DFT results

Crystal; Space group; Functional; Compression modulus [GPa]
Cs4Au2PBi; Amm2; DFT (PBEsol); 16
Ca2LaTaO6 (calcium lanthanum tantalum oxide); R-3; DFT (PBEsol); 133
Li2MgHgAs2 (lithium magnesium mercury arsenide); P-4m2; SOGGA; 52
Ca2MgSe3 (calcium magnesium selenide); P-3m1; DFT (PBEsol); 56
Rb2LiAlCl6 (rubidium lithium aluminum chloride); Fm-3m; MACE-MPA-0 (machine-learned potential); 25
Mg2Zn2SnGeO8; C2/m; rigid-ion Morse (force field); 160
ScAg5 intermetallic; F-43m; HSE06 hybrid DFT; 87
Pd3Cu2In; P-6m2; PET-OMat-S (machine-learned potential); 123
La2YAlO6; R-3; PET-OMAD-S (machine-learned potential); 140
Cd7S4Se3; R3m; PET-OMat-S (machine-learned potential); 49
K2ZrH6 (potassium zirconium hydride); P-62m; HSE06 hybrid DFT; 38
AgZnAlTe3 (silver zinc aluminum telluride); Cm; DFT (PBEsol); 50
VRuPtPd intermetallic; Pmmm; DFT (PBEsol); 275
MoPd5 intermetallic; Cmmm; MACE-MPA-0 (machine-learned potential); 184
Pb5SSeTe3; R3m; PET-MAD-S 1.6 (machine-learned potential); 43
Ba2Sb2O2Te3; C2/m; DFT (PBEsol); 34